Task: estimate the GGA-PBEsol result for ScAl2 (Fd-3m) (on the lattice of ErAl2) (remark: doubtful).
Answer: near-Fermi-level density of states (DOS, window half-width ≈ 0.2 eV) 0.638 states/eV per atom

Q: What does r²SCAN give for HfTa2NbC4 (Cm) (-2.25% biaxial strain in the (001) plane, other dimensions held)?
A: The near-Fermi-level density of states (DOS, window half-width ≈ 0.2 eV) is 0.282 states/eV per atom, the energy relative to the unstrained structure is 30.37 meV atom⁻¹ and the ⟨σ∥⟩ (tension positive) is -19.84 GPa.

Q: What does PBE+SOC give for a 2D form of Nb2CO2?
A: The near-Fermi-level density of states (DOS, window half-width ≈ 0.2 eV) is 0.201 states/eV per atom.

Q: What does GGA-PBE give for cubic LuYCo4 (F-43m) (collinear AFM, moments changing sign from one (001) plane to the next)?
A: The near-Fermi-level density of states (DOS, window half-width ≈ 0.2 eV) is 1.323 states/eV per atom, the maximum local spin moment is 0.000 μ_B and the ΔE vs. the FM-initialized calculation is 40.89 meV per Co atom.